{"compound": "NBN/Mo(321)", "method": "rev-vdW-DF2", "shortest interfacial N–Mo bond, adsorbate N to surface Mo [Å]": 2.04, "shortest interfacial B–Mo bond, adsorbate B to surface Mo [Å]": 2.36, "d(N–B) in the adsorbate [Å]": 1.39}